Formula & Space group & Method & Result \\
\hline
RbZr2(AsO4)3 & R-3c & r²SCAN & mean Bader basin volume V$_{Bader}$ of Rb 28.1 Å3; mean Bader basin volume V$_{Bader}$ of Zr 10.1 Å3; mean Bader basin volume V$_{Bader}$ of As 7.8 Å3; mean Bader basin volume V$_{Bader}$ of O 17.8 Å3 \\
Cs$_{2}$RhOCl$_{5}$ & Cmcm & r2SCAN+rVV10 & mean Bader basin volume V$_{Bader}$ of Cs 35.2 Å3; mean Bader basin volume V$_{Bader}$ of Rh 12.1 Å3; mean Bader basin volume V$_{Bader}$ of O 17.3 Å3; mean Bader basin volume V$_{Bader}$ of Cl 29.1 Å3 \\
YNbCo4B4 & P4/mmm & r²SCAN & mean Bader basin volume V$_{Bader}$ of Y 13.6 Å3; mean Bader basin volume V$_{Bader}$ of Nb 11.9 Å3; mean Bader basin volume V$_{Bader}$ of Co 10.6 Å3; mean Bader basin volume V$_{Bader}$ of B 9.6 Å3 \\
ZnO & Pm-3n & r²SCAN & mean Bader basin volume V$_{Bader}$ of Zn 12.3 Å3; mean Bader basin volume V$_{Bader}$ of O 15.5 Å3 \\
C2H9AgN2O2 & P21/c & r2SCAN+rVV10 & mean Bader basin volume V$_{Bader}$ of Ag 22.9 Å3; mean Bader basin volume V$_{Bader}$ of C 7.8 Å3; mean Bader basin volume V$_{Bader}$ of O 15.8 Å3; mean Bader basin volume V$_{Bader}$ of N 15.5 Å3; mean Bader basin volume V$_{Bader}$ of H 4.0 Å3 \\
K$_{3}$CePu$_{2}$Se$_{6}$ & C2/m & r2SCAN+rVV10 & mean Bader basin volume V$_{Bader}$ of K 21.6 Å3; mean Bader basin volume V$_{Bader}$ of Ce 21.4 Å3; mean Bader basin volume V$_{Bader}$ of Pu 21.9 Å3; mean Bader basin volume V$_{Bader}$ of Se 39.1 Å3 \\
Rb$_{2}$Tl$_{2}$HgBr$_{6}$ & C2/m & r2SCAN+rVV10 & mean Bader basin volume V$_{Bader}$ of Rb 28.6 Å3; mean Bader basin volume V$_{Bader}$ of Tl 33.5 Å3; mean Bader basin volume V$_{Bader}$ of Hg 21.6 Å3; mean Bader basin volume V$_{Bader}$ of Br 39.8 Å3 \\
Rb4Sr3UO8 & R-3m & r²SCAN & mean Bader basin volume V$_{Bader}$ of Rb 25.2 Å3; mean Bader basin volume V$_{Bader}$ of Sr 17.5 Å3; mean Bader basin volume V$_{Bader}$ of U 14.6 Å3; mean Bader basin volume V$_{Bader}$ of O 17.0 Å3 \\
La$_{8}$RuAg$_{2}$C & P$\bar{1}$ & r²SCAN & mean Bader basin volume V$_{Bader}$ of La 31.2 Å3; mean Bader basin volume V$_{Bader}$ of Ru 30.4 Å3; mean Bader basin volume V$_{Bader}$ of Ag 35.8 Å3; mean Bader basin volume V$_{Bader}$ of C 18.5 Å3 \\
La$_{2}$IrTe & R$\bar{3}$m & r2SCAN+rVV10 & mean Bader basin volume V$_{Bader}$ of La 22.7 Å3; mean Bader basin volume V$_{Bader}$ of Ir 33.0 Å3; mean Bader basin volume V$_{Bader}$ of Te 41.1 Å3 \\
LaMg$_{2}$Ni$_{2}$ & C2/m & r²SCAN & mean Bader basin volume V$_{Bader}$ of La 24.6 Å3; mean Bader basin volume V$_{Bader}$ of Mg 12.2 Å3; mean Bader basin volume V$_{Bader}$ of Ni 26.5 Å3 \\
Y4In3Ga & P4/mmm & r²SCAN & mean Bader basin volume V$_{Bader}$ of Y 18.3 Å3; mean Bader basin volume V$_{Bader}$ of In 33.8 Å3; mean Bader basin volume V$_{Bader}$ of Ga 29.5 Å3 \\
AuAs$_{3}$Te$_{4}$ & I4/mmm & r2SCAN+rVV10 & mean Bader basin volume V$_{Bader}$ of Au 23.3 Å3; mean Bader basin volume V$_{Bader}$ of As 21.9 Å3; mean Bader basin volume V$_{Bader}$ of Te 27.2 Å3 \\
Zr$_{6}$RuAl$_{2}$ & P$\bar{6}$2m & r²SCAN & mean Bader basin volume V$_{Bader}$ of Zr 18.4 Å3; mean Bader basin volume V$_{Bader}$ of Ru 25.6 Å3; mean Bader basin volume V$_{Bader}$ of Al 25.1 Å3 \\
Ca2Pd3PtSb4 & P-4m2 & r²SCAN & mean Bader basin volume V$_{Bader}$ of Ca 15.2 Å3; mean Bader basin volume V$_{Bader}$ of Pd 22.8 Å3; mean Bader basin volume V$_{Bader}$ of Pt 25.2 Å3; mean Bader basin volume V$_{Bader}$ of Sb 25.6 Å3 \\
Fe$_{3}$GaAl$_{2}$ & Pmmm & r²SCAN & mean Bader basin volume V$_{Bader}$ of Fe 15.7 Å3; mean Bader basin volume V$_{Bader}$ of Ga 13.7 Å3; mean Bader basin volume V$_{Bader}$ of Al 7.5 Å3 \\
SrCa15 & P4/mmm & r²SCAN & mean Bader basin volume V$_{Bader}$ of Sr 32.2 Å3; mean Bader basin volume V$_{Bader}$ of Ca 44.6 Å3 \\
Sc4Pd7Ga6 & Im-3m & r²SCAN & mean Bader basin volume V$_{Bader}$ of Sc 11.1 Å3; mean Bader basin volume V$_{Bader}$ of Pd 19.9 Å3; mean Bader basin volume V$_{Bader}$ of Ga 16.1 Å3 \\
Ba$_{2}$YBi$_{2}$ & Ibam & r2SCAN+rVV10 & mean Bader basin volume V$_{Bader}$ of Ba 33.9 Å3; mean Bader basin volume V$_{Bader}$ of Y 21.6 Å3; mean Bader basin volume V$_{Bader}$ of Bi 61.8 Å3 \\
C$_{6}$H$_{10}$CoO$_{6}$ & C2/c & r2SCAN+U+rVV10 & mean Bader basin volume V$_{Bader}$ of Co 9.2 Å3; mean Bader basin volume V$_{Bader}$ of H 5.2 Å3; mean Bader basin volume V$_{Bader}$ of C 8.3 Å3; mean Bader basin volume V$_{Bader}$ of O 14.3 Å3 \\
Ba$_{3}$AgIn$_{3}$ & C2/m & r²SCAN & mean Bader basin volume V$_{Bader}$ of Ba 33.2 Å3; mean Bader basin volume V$_{Bader}$ of Ag 31.0 Å3; mean Bader basin volume V$_{Bader}$ of In 41.9 Å3 \\
C12H15CuN3O5 & P-1 & r2SCAN+rVV10 & mean Bader basin volume V$_{Bader}$ of N 17.8 Å3; mean Bader basin volume V$_{Bader}$ of H 5.8 Å3; mean Bader basin volume V$_{Bader}$ of Cu 9.1 Å3; mean Bader basin volume V$_{Bader}$ of C 9.2 Å3; mean Bader basin volume V$_{Bader}$ of O 15.8 Å3 \\
C$_{6}$H$_{10}$N$_{18}$O$_{4}$ & P2$_{1}$/c & r2SCAN+rVV10 & mean Bader basin volume V$_{Bader}$ of C 7.6 Å3; mean Bader basin volume V$_{Bader}$ of H 2.7 Å3; mean Bader basin volume V$_{Bader}$ of O 16.2 Å3; mean Bader basin volume V$_{Bader}$ of N 12.4 Å3 \\
4H-copper & P6$_{3}$/mmc & r²SCAN & mean Bader basin volume V$_{Bader}$ of Cu 11.4 Å3 \\